{"compound": "BaAl₄O₇", "space_group": "Pnma", "system": "Alᵢ defect, at the defect's most favorable μ limit", "method": "r2SCAN with HSE06 band edges", "remark": "further charges may be stable", "defect formation energy of the +3 charge state for E_F at the valence band edge [eV]": -9.91, "defect formation energy of the +2 charge state for E_F at the valence band edge [eV]": -6.18, "defect formation energy of the +1 charge state for E_F at the valence band edge [eV]": -1.79, "defect formation energy of the 0 charge state for E_F at the valence band edge [eV]": 4.21}
{"compound": "Cs₂HfF₆ (cesium hexafluorohafnate)", "space_group": "P3̄m1", "system": "Sr_Cs defect, at the defect's most favorable μ limit", "method": "r2SCAN with HSE06 band edges", "remark": "further charges may be stable", "defect formation energy of the +1 charge state for E_F at the valence band edge [eV]": -5.96, "defect formation energy of the 0 charge state for E_F at the valence band edge [eV]": 1.51}
{"compound": "Y6MoO12", "space_group": "R-3", "system": "N on O's site, site 18f at 0.04 0.18 0.89, in the growth that favours it most", "method": "r2SCAN with HSE06 band edges", "defect formation energy of the +3 charge state for E_F at the valence band edge [eV]": -1.79, "defect formation energy of the +2 charge state for E_F at the valence band edge [eV]": -0.43, "defect formation energy of the 0 charge state for E_F at the valence band edge [eV]": 3.46, "defect formation energy of the -1 charge state for E_F at the valence band edge [eV]": 4.58}
{"compound": "MgZn₂N₂", "space_group": "P3̄m1", "system": "V_Zn defect, atomic chemical potentials pinned by the products of host decomposition", "method": "r2SCAN with HSE06 band edges", "defect formation energy of the +4 charge state for E_F at the valence band edge [eV]": 1.13, "defect formation energy of the +2 charge state for E_F at the valence band edge [eV]": 1.94, "defect formation energy of the -2 charge state for E_F at the valence band edge [eV]": 2.87}
{"compound": "ordered MgTe₀.₅Se₀.₅", "space_group": "Cm", "system": "F_Te defect, Wyckoff position 2a at (0.43, 0, 0.8), chemical potentials most favourable to the defect", "method": "r2SCAN+rVV10 with HSE06 band edges", "defect formation energy of the +1 charge state for E_F at the valence band edge [eV]": -0.23, "defect formation energy of the 0 charge state for E_F at the valence band edge [eV]": 2.06, "defect formation energy of the -1 charge state for E_F at the valence band edge [eV]": 4.59}
{"compound": "CdInPSe", "space_group": "R3m", "system": "Mg on In's site, in the growth that favours it most", "method": "r2SCAN+rVV10 with HSE06 band edges", "defect formation energy of the 0 charge state for E_F at the valence band edge [eV]": 1.61, "defect formation energy of the -1 charge state for E_F at the valence band edge [eV]": 1.66}
{"compound": "YCuSe₂", "space_group": "P2/m", "system": "Mg_Cu defect, at the defect's most favorable μ limit", "method": "r2SCAN with HSE06 band edges", "remark": "further charges may be stable", "defect formation energy of the +1 charge state for E_F at the valence band edge [eV]": 0.14, "defect formation energy of the 0 charge state for E_F at the valence band edge [eV]": 1.73}
{"compound": "LiB13C2", "space_group": "Imma", "system": "P on C's site, in the growth that favours it most", "method": "r2SCAN with HSE06 band edges", "defect formation energy of the +1 charge state for E_F at the valence band edge [eV]": 2.35, "defect formation energy of the 0 charge state for E_F at the valence band edge [eV]": 3.81, "defect formation energy of the -1 charge state for E_F at the valence band edge [eV]": 5.50}
{"compound": "CdBe₂Se₃", "space_group": "Fdd2", "system": "Cd_Se defect, 16b site (0.03, 0.42, 0.62), under growth conditions most favorable to the defect", "method": "r2SCAN with HSE06 band edges", "defect formation energy of the -4 charge state for E_F at the valence band edge [eV]": 16.29}
{"compound": "Lu3Ga5O12", "space_group": "Ia-3d", "system": "Si on Ga's site, site 24d at 0.38 0 0.25, in the growth that favours it most", "method": "r2SCAN with HSE06 band edges", "defect formation energy of the +1 charge state for E_F at the valence band edge [eV]": -3.80, "defect formation energy of the 0 charge state for E_F at the valence band edge [eV]": 1.38}
{"compound": "CaGa₂O₄ (calcium gallate)", "space_group": "P2₁/c", "system": "V_Ga defect, Wyckoff position 4e (0.3, 0.1, 0.89), at the chemical potential limit most favorable to the defect", "method": "r2SCAN with HSE06 band edges", "remark": "further charges may be stable", "defect formation energy of the +3 charge state for E_F at the valence band edge [eV]": 0.48, "defect formation energy of the +2 charge state for E_F at the valence band edge [eV]": 2.10, "defect formation energy of the +1 charge state for E_F at the valence band edge [eV]": 3.15, "defect formation energy of the 0 charge state for E_F at the valence band edge [eV]": 5.09, "defect formation energy of the -1 charge state for E_F at the valence band edge [eV]": 6.82, "defect formation energy of the -2 charge state for E_F at the valence band edge [eV]": 9.68}
{"compound": "rhombohedral BiI3", "space_group": "R-3", "system": "F on I's site, in equilibrium with the phases into which the crystal would decompose", "method": "r2SCAN+rVV10 with HSE06 band edges", "defect formation energy of the +2 charge state for E_F at the valence band edge [eV]": 1.18, "defect formation energy of the 0 charge state for E_F at the valence band edge [eV]": 0.62, "defect formation energy of the -1 charge state for E_F at the valence band edge [eV]": 3.52, "defect formation energy of the -2 charge state for E_F at the valence band edge [eV]": 5.50}